formula  space group  functional  mean electron effective mass [m_e]
ZnSeO₃  C2/m, monoclinic  r²SCAN+rVV10  0.71